First-principles data

| Formula | Symmetry | Method | Remark | Calculated gap between filled and empty bands at the mesh's k-points, which can be wider than the band gap (0 if under 0.1 eV) [eV] |
|---|---|---|---|---|
| Tb3Co4In7 | C2/m | PBE | 4f levels left out | 0.00 |
| silver vanadium oxide (Ag<sub>2</sub>VO<sub>3</sub>) | P2<sub>1</sub>/c, #14 | r²SCAN | - | 0.29 |
| calcium nickel chromium oxide (CaNi<sub>2</sub>Cr<sub>2</sub>O<sub>8</sub>) | P1, #1 | PBE+U | - | 0.61 |
| barium europium mercury sulfide (BaEuHg<sub>2</sub>S<sub>4</sub>) | Pmc2<sub>1</sub>, #26 | PBE+U | - | 0.95 |
| F<sub>7</sub>Fe<sub>2</sub>K<sub>2</sub>Rb | I4/mmm | r²SCAN | - | 1.32 |
| Pr-Cr-In compound PrCr<sub>4</sub>In<sub>8</sub> | I4/mmm, #139 | PBE | 4f levels left out | 0.00 |
| Ni2PbSn2O8 | R-3m | r²SCAN | - | 0.00 |
| strontium copper chromium oxide (Sr<sub>3</sub>CuCrO<sub>6</sub>) | C2/c, #15 | r²SCAN | - | 0.00 |
| zinc manganese titanium oxide (ZnMn<sub>2</sub>Ti<sub>2</sub>O<sub>8</sub>) | Cmce, #64 | PBE+U | - | 0.59 |
| EuBe<sub>2</sub>Si<sub>2</sub>O<sub>7</sub> | Pmn2<sub>1</sub>, #31 | PBE+U | - | 3.17 |
| SrMnFeF7 | C2 | PBE+U | - | 2.15 |
| scandium vanadium ruthenium boride (ScV<sub>2</sub>Ru<sub>5</sub>B<sub>2</sub>) | Cmmm, #65 | PBE | - | 0.00 |